Simulation summary

Within MACE-MPA-0 (machine-learned potential), ordered Hf0.25Ti0.75O2 in I-42m is found to have an energy of formation of -3.22 eV/atom.
Within r²SCAN+D3(BJ), a Cl_O center (site 4 of 5) in La2O7Si2 in P21/m (site fraction 1/28) (remark: doubtful: it includes the strain energy of another functional's geometry) is found to have a substitution energy of 5.66 eV.